Computed values

[PBEsol] BaMg2As2 [I4/mmm], (1 0 0) surface plane, 4.3 Å film: electron affinity (EA) = 2.57 eV
[HSE06] CdTe [Pbca], (0 1 0) surface plane, 9.2 Å film: electron affinity (EA) = 3.53 eV; vs expt.: CdTe (F-43m): electron affinity 4.2 eV
[HISS] Rb2NaMnF6 [I4/mmm], (1 0 0) surface plane, 5.9 Å film: electron affinity (EA) = 2.55 eV
[PBEsol] Ti2N2S [Cmc21], (0 1 0) surface plane, 5.9 Å film: electron affinity (EA) = 3.55 eV
[WC] KScSe2 [P-3m1], (11-20) surface, 13.7 Å film: electron affinity (EA) = 2.97 eV
[HSE06] ZnHfN2 [P3m1], (11-20) surface, 8.1 Å film: electron affinity (EA) = 1.84 eV
[r2SCAN] HgZn4S4Se [Imm2], (1 0 0) surface plane, 7.8 Å film: electron affinity (EA) = 4.05 eV
[HLE16] MgHg2SSe2 [Cmc21], (0 1 0) surface plane, 10.9 Å film: electron affinity (EA) = 5.37 eV
[r²SCAN+rVV10] SnGeS3 [P21/c], isolated sheet, 2 layers: electron affinity (EA) = 3.81 eV
[HSE06] RbCaBrI2 [P21/m], (0 1 0) surface plane, 6.9 Å film: electron affinity (EA) = 2.20 eV
[BEEF-vdW] Pt2SSe3, sheet (remark: doubtful): electron affinity (EA) = 4.82 eV
[GAM] CdZrF6 [Fm-3m], (0 0 1) surface plane, 4.2 Å film: electron affinity (EA) = 4.49 eV
[HSE06] LaCu2F6 [C2/m], (1 1 0) surface plane, 7.4 Å film: electron affinity (EA) = 4.59 eV
[vdW-DF-cx] InGa5Te3Se3 [Cm], isolated sheet, 2 layers (remark: doubtful): electron affinity (EA) = 3.82 eV
[PBEsol+D3(BJ)] Mg2AgAlS4 [I-42m], (1 0 0) surface plane, 14.2 Å film: electron affinity (EA) = 4.53 eV
[SCAN+rVV10] RbKZn2P2 [P-3m1], (11-20) surface plane, 10.1 Å film: electron affinity (EA) = 2.33 eV
[PBEsol+D3] LiCaAs, (001)-oriented film, about 8 Å thick, with Ba for the outermost Ca: electron affinity (EA) = 1.42 eV
[r²SCAN+rVV10] CdI2-type SiS2 [P-3m1], isolated sheet, 1 layer: electron affinity (EA) = 5.00 eV
[r2SCAN] Cd2Zn3S3Se2 [Imm2], (1 0 0) surface plane, 4.0 Å film: electron affinity (EA) = 3.40 eV
[LDA] CsRbH2Cl4 [I422], (100) surface, 7.2 Å film: electron affinity (EA) = 2.17 eV
[PBEsol] CdHg2Zn2Te5 [C2], (1 0 0) surface plane, 10.0 Å film: electron affinity (EA) = 4.04 eV
[PBEsol] MgZrO3 [R-3], (10-11) surface plane, 8.8 Å film: electron affinity (EA) = 2.60 eV
[PBEsol] In2TeS [Pmn21], (1 1 0) surface plane, 12.5 Å film: electron affinity (EA) = 4.10 eV
[revTPSS] RbK2H2F [I4/mmm], (1 1 0) surface plane, 11.2 Å film: electron affinity (EA) = 0.57 eV
[HSE06] BiPO4 [Cmcm], (1 0 0) surface plane, 3.5 Å film: electron affinity (EA) = 3.58 eV
[HSE06] ScIn3GaN5 [R3m], (11-20) surface plane, 5.2 Å film: electron affinity (EA) = 3.73 eV
[r2SCAN] SrAgP [P63/mmc], (11-20) surface, 8.7 Å film: electron affinity (EA) = 2.96 eV
[N12] ZrS2 [R-3m], isolated sheet, 5 layers: electron affinity (EA) = 5.21 eV
[HSE06] LaRuSn [C2/m], (0 0 1) surface plane, 5.0 Å film (remark: doubtful): electron affinity (EA) = 2.63 eV
[r2SCAN] cubic Rb3Bi [Fm-3m], (110) surface, 15.8 Å film: electron affinity (EA) = 2.27 eV
[GAM] SrCuBi [P63/mmc], (11-20) surface plane, 9.2 Å film: electron affinity (EA) = 3.28 eV
[PBEsol] CsSnBi [P63mc], (11-20) surface plane, 9.2 Å film: electron affinity (EA) = 3.02 eV